Crystal & Space group & System & Method & Remark & Result \\
\hline
titanium diboride & P6/mmm & substitutional Mg impurity at the Ti site (Mg(Ti)) & optB86b-vdW on r2SCAN geometries & not checked against measurements; may not be converged with the cell's size & solution energy (against bulk Mg and bulk Ti) 3.14 eV \\
aqueous-phase ligand exchange [Ce(C2O4)(H2O)6]²⁺ + C2O4²⁻ → [Ce(C2O4)2(H2O)5] + H2O & - & ligand, in any protonation state: oxalate & PBE0-D3(BJ)/SMD//B3LYP-D4 with 12 explicit outer waters & the same calculation in ωB97M-V/SMD missed its lab check; the method's mean absolute error on like measurements is 3.3 log units & log10 of the binding constant at 25 °C 7.5 \\
WO2Cl2 + SiH(CH3)3 → WH(O)2Cl + SiCl(CH3)3 (gas-phase ligand exchange) & - & - & ωB97X-D3(BJ) & - & activation entropy at 298 K and 1 bar (from separated reactants, singlet path) -172.0 J/(mol K); zero-point contribution to the activation enthalpy (from separated reactants, singlet path) 4.3 kJ/mol \\
diamond cubic Si & Fd-3m & Bi on Si's site next to Pt on Si's site, charge 0, spin 1/2, about Cs symmetry, nucleus: Si with 3 Si at 2.34 Å and 1 Bi at 2.63 Å, 4.43 Å from the atom with the most spin & PBEsol on HSE06 geometries & the ground state is unsure; the isotropic part lacks core polarization & isotropic ²⁹Si hyperfine coupling a -13.3 MHz; axial ²⁹Si hyperfine coupling b (A∥ = a + 2b) -7.62 MHz \\
freestanding (001)-oriented antipolar Pbca ZrO2 thin film with a thickness of 6 cation layers & - & indexed on a 10.1 × 5.3 × 5.1 Å cell, bare, doped with 1 Sr for Zr and 1 O vacancy per 53 Å² cell, dopants in the second cation layer & one-shot HSE06 on r2SCAN+rVV10 orbitals and geometries & not checked against measurements; includes a lasting rearrangement of the host; the k-mesh can miss a band edge & ionisation energy (face near the dopants) 9.07 eV; ionisation energy (far face) 7.12 eV; electron affinity (face near the dopants) 4.63 eV; electron affinity (far face) 2.68 eV; theoretical band gap (counting any surface states) 4.4 eV \\
Ta_Ge-doped rutile-type GeO2 (P42/mnm) at 2.08% Ge-site occupancy (7.5×10^20 cm^-3) & - & periodic array of neutral dopants, at the undoped r2SCAN lattice, no spin-orbit coupling & LAK on r2SCAN geometries & the same calculation in HSE06 missed its lab check; dopant states pin the Fermi level, so the carrier count is an estimate & Fermi level above the valence band edge 3.088 eV; rise of the absorption edge 0.239 eV \\
non-crystalline In–Ga–Zn oxide with [In]:[Ga]:[Zn] = 10:1:1 & - & O atom (bonded to 3 In; 3.71 Å from the defect) at interstitial H (charge -1; as a hydroxyl; nearest metals In at 2.3 Å, Zn at 2.4 Å, In at 2.5 Å, In at 2.7 Å and In at 2.9 Å) & DFT-r2SCAN & not checked against measurements; a learned potential made the glass; it may ionize in a larger cell; metals trap two of the electrons, and in HSE06 such forms are almost never as stable as charge +1; includes a lasting rearrangement of the glass; without the cell's charged background, about 0.2 eV higher per unit of positive charge; with the core hole its sign may differ & initial-state O 1s binding-energy shift (relative to its element's mean in the defect-free film) -0.33 eV; initial-state O 1s binding-energy shift (relative to the same atom without the defect) -0.18 eV \\
an α-In2Se3-type monolayer of AlInTe3 (Te-Al-Te-In-Te from the bottom) & - & the polar form is the one with its fourfold metal below, in the reversed form with its fourfold metal above, on the polar form's lattice & DFT (LDA) & not checked against measurements & electrostatic potential step (vacuum above minus below) 1.101 V \\
near-interface V_O, amorphous HfO2 on 1L WS2 & - & 1.6 Å into the amorphous HfO2 from interface 2, at a site bonded to 3 Hf, Fermi level at the VBM of monolayer WS2, against O2 molecules & HSE06+D3(BJ) & one site in one model; the defect moves or rebonds away from this site; not converged with the cell's size; a lower structure may be missing; not checked against measurements & formation energy (charge +2) -0.44 eV \\
non-crystalline In–Ga–Zn oxide with [In]:[Ga]:[Zn] = 1:4:1 & - & O atom (bonded to 2 Ga and 1 Zn; to 3 Ga and 1 Zn without the defect; 3.37 Å from the defect) at an O vacancy holding one H (charge -1; as H on metal; the missing O was bonded to 1 In, 2 Ga and 1 Zn; nearest metals Ga at 1.7 Å, Zn at 2.1 Å, In at 2.3 Å, Ga at 2.6 Å and Ga at 3.4 Å) & LAK on r2SCAN geometries & such values missed their lab check; a learned potential made the glass; metals trap two of the electrons, and in HSE06 such forms are almost never as stable as charge +1; includes a lasting rearrangement of the glass; the sign means little, as η is near 1 & quadrupole coupling C_Q of ¹⁷O 3.55 MHz \\
hydroxylated wurtzite ZnO(0001), with 5.6 bridging OH per nm² & - & recoil ejection of OH from the surface, kick along the outward normal to the group OH as a whole, which has 3 O-Zn bonds to the surface and whose O lies 0.96 Å below the highest atom, 1.08 nm² cell at 0 K & DFT-r2SCAN & not checked against measurements; not converged with the k-mesh & frozen-atom removal energy (to take neutral OH far away with every atom frozen) 4.30 eV \\
gaseous SnH(OMe)3 & - & name: hydridotrimethoxotin & CCSD(T)//ωB97X-D3(BJ) & not checked against measurements & vertical ionization energy 10.16 eV; adiabatic ionization energy 9.35 eV; adiabatic electron affinity 0.62 eV; anion vertical detachment energy 2.27 eV \\